r2SCAN+D3(BJ) gives Sc4ZrCd5 (P4/mmm, #123) a calculated band gap of 0.00 eV.
SCAN+rVV10 predicts that Cd4SSe2Te (I-42m) has a volume of 28.9 Å³ per atom.
r2SCAN gives B4NP2As (P3m1, #156) (at a pressure of 7.5 GPa) a change in volume of -3.840 %.
PBEsol gives SnZn6S7 (R3m, #160) a formation energy of -0.70 eV per atom.
PBEsol gives niobium (Pm-3n, #223) a bulk modulus of 177 GPa. Experiment gives Nb (bcc, Im-3m) a bulk modulus of 170.3 GPa (polycrystal, 298 K).
SCAN predicts that TiBiO3 (Pm-3m, #221) (remark: doubtful: it includes the strain energy of another functional's geometry) has a formation energy of -2.15 eV per atom.
MACE-MPA-0 (machine-learned potential) gives Zr2PtPd (P21/m) a bulk modulus of 133 GPa.
MACE-MPA-0 (machine-learned potential) predicts that MgNi6Ga (P4/mmm, #123) (remark: without LO-TO splitting) has a highest zone-center phonon of 318 cm⁻¹.